DFT results

cesium potassium palladium silicide (CsKPdSi<sub>2</sub>) (space group P-6m2, hexagonal) by HSE06 => formation energy -0.07 eV per atom
ZrHf<sub>2</sub>CN<sub>2</sub> (space group P3m1, trigonal) by HSE12s => density of states within about 0.2 eV of the Fermi level 0.223 states/eV per atom